When the splitting of the silicon model compound SiH2(SiH3)-SiH3 at the Si-Si bond by the H2F3⁻ anion in water (associative attack at 1 molar etchant, with 3 more water molecules included explicitly) is calculated with PBE0-D3(BJ)/SMD//B3LYP-D4 (remark: this method missed its lab check), the Gibbs energy barrier at 25 °C (largest rise from the reactants or any minimum reached first) is 107.0 kJ/mol and the log10 of the Eyring rate per bond in s⁻¹ (25 °C, 1 mol/L of etchant) is -6.0.
We ran ωB97M-V/SMD//B3LYP-D4 on aqueous Si–N cleavage of the Si(OH)3-NHSiH3 cluster model of SiN_x with water as the reactant and HF as the promoter (associative attack at 1 molar etchant, with 3 more water molecules included explicitly) (remark: this method missed its lab check; ωB97M-V's Si-N barriers are far below those from measured etch rates) and found that its Gibbs energy barrier at 25 °C (largest rise from the reactants or any minimum reached first, even off the path) is 58.8 kJ/mol, its log10 of the Eyring rate per bond in s⁻¹ (25 °C, 1 mol/L of etchant) is 2.5 and its log10 of the second-order Eyring rate constant per bond in L mol⁻¹ s⁻¹ (25 °C, dilute limit) is 4.1.
We ran ωB97M-V/C-PCM//B3LYP-D4 on the aqueous cleavage of the Si-O bond of Si(CH3)3-OSi(OH)3 (a cluster model of a silylated oxide or low-k film) by HCl (3 more waters included explicitly, 1 mol dm⁻³ etchant with its components already associated, proceeds directly with no adduct) (remark: this method missed its lab check) and found that its Gibbs energy barrier at 25 °C (largest rise from the reactants or any minimum reached first) is 91.5 kJ/mol and its log10 of the Eyring rate per bond in s⁻¹ (25 °C, 1 mol/L of preassociated etchant) is -3.2.
We ran PBE0-D3(BJ)/SMD//B3LYP-D4 on aqueous-phase Si–H bond breaking induced by OH⁻ in the SiH2(GeH3)–H cluster representing SiGe (microsolvated by 3 extra waters, 1 mol/L etchant, associative route, not the most favorable path found) (remark: this method missed its lab check) and found that its Gibbs energy barrier at 25 °C (largest rise from the reactants or any minimum reached first) is 79.9 kJ/mol.
We ran PBE0-D3(BJ)/SMD//B3LYP-D4 on cleavage of the Si–O bond in Si(CH3)(OH)2-OSiH3, a molecular model of low-k organosilicate glass, by the H2F3⁻ ion in water (associative attack at 1 molar etchant, with 3 more water molecules included explicitly) (remark: this method missed its lab check) and found that its Gibbs energy barrier at 25 °C (largest rise from the reactants or any minimum reached first) is 60.1 kJ/mol and its log10 of the Eyring rate per bond in s⁻¹ (25 °C, 1 mol/L of etchant) is 2.3.
When the aqueous etch step in which H2O, aided by the F⁻ ion, breaks the Si-O bond of the SiO2 model cluster SiF3-OSi(OH)3 (associative attack at 1 molar etchant, with 3 more water molecules included explicitly) is calculated with LC-ωPBE-D3(BJ)/SMD//B3LYP-D4 (remark: this method missed its lab check), the Gibbs energy barrier at 25 °C (largest rise from the reactants or any minimum reached first, even off the path) is 72.6 kJ/mol and the log10 of the Eyring rate per bond in s⁻¹ (25 °C, 1 mol/L of etchant) is 0.1.
When the aqueous cleavage of the Si-C bond of Si(OSiH3)3-CH3 (a cluster model of a low-k organosilicate) by acid hydrolysis with H3O⁺ (3 further explicit waters, etchant at 1 mol/L, direct path with no adduct) is calculated with ωB97M-V/C-PCM//B3LYP-D4 (remark: this method missed its lab check; probably too high, as the hydronium must stay beside the bond), the Gibbs energy barrier at 25 °C (largest rise from the reactants or any minimum reached first) is 197.9 kJ/mol and the log10 of the Eyring rate per bond in s⁻¹ (25 °C, 1 mol/L of etchant) is -21.9.
We ran ωB97M-V/C-PCM//B3LYP-D4 on Sn-O bond breaking by H2O in the water-solvated Sn(OH)3-OSn(OH)3 cluster model of SnO2 (1 further explicit water, in pure water, hydrolysis) (remark: this method missed its lab check; the metal has fewer neighbors than in many solids, so may react far more easily than its film; the metal may hold too few waters; ωB97M-V's barriers on metals are below measured ones; forms with a further bridge, which can be much lower, were left out) and found that its Gibbs energy barrier at 25 °C (largest rise from the reactants or any minimum reached first) is 43.4 kJ/mol and its log10 of the Eyring rate per bond in s⁻¹ (25 °C, in pure water) is 5.2.
When the aqueous cleavage of the Si-O bond of SiF3-OAs(OH)2 (a cluster model of arsenic-doped oxide) by water (helped by H3PO4) (associative attack at 1 molar etchant, with 3 more water molecules included explicitly) is calculated with r²SCAN-D4/SMD//B3LYP-D4 (remark: this method missed its lab check), the Gibbs energy barrier at 25 °C (largest rise from the reactants or any minimum reached first) is 23.2 kJ/mol and the log10 of the Eyring rate per bond in s⁻¹ (25 °C, 1 mol/L of etchant) is 8.7.
We ran r²SCAN-D4/SMD//B3LYP-D4 on the Si(NH2)2F-NH2 + H3PO4 reaction in water (Si–N bond breaking, silicon nitride cluster model) (associative attack at 1 molar etchant, with 3 more water molecules included explicitly) (remark: this method missed its lab check; ωB97M-V's Si-N barriers are far below those from measured etch rates) and found that its Gibbs energy barrier at 25 °C (largest rise from the reactants or any minimum reached first) is 43.6 kJ/mol and its log10 of the Eyring rate per bond in s⁻¹ (25 °C, 1 mol/L of etchant) is 5.1.
When HF attack on a Sn(OH)3-OSn(OH)3 cluster representing SnO2 with Sn–O bond rupture in aqueous medium (no further explicit waters, etchant at 1 mol/L, a path on which the metal first binds the new group) is calculated with r²SCAN-D4/SMD//B3LYP-D4 (remark: this method missed its lab check; the metal has fewer neighbors than in many solids, so may react far more easily than its film; the metal may hold too few waters; ωB97M-V's barriers on metals are below measured ones; forms with a further bridge, which can be much lower, were left out), the Gibbs energy barrier at 25 °C (largest rise from the reactants or any minimum reached first) is 56.9 kJ/mol and the log10 of the Eyring rate per bond in s⁻¹ (25 °C, 1 mol/L of etchant) is 2.8.
We ran PBE0-D3(BJ)/SMD//B3LYP-D4 on H2PO4⁻ attack on a Sn(OH)3-OSn(OH)3 cluster representing SnO2 with Sn–O bond rupture in aqueous medium (3 additional explicit water molecules, 1 M etchant, pathway in which the metal first binds the incoming group) (remark: this method missed its lab check; the metal has fewer neighbors than in many solids, so may react far more easily than its film; the metal may hold too few waters; ωB97M-V's barriers on metals are below measured ones; forms with a further bridge, which can be much lower, were left out) and found that its Gibbs energy barrier at 25 °C (largest rise from the reactants or any minimum reached first) is 38.0 kJ/mol and its log10 of the Eyring rate per bond in s⁻¹ (25 °C, 1 mol/L of etchant) is 6.1.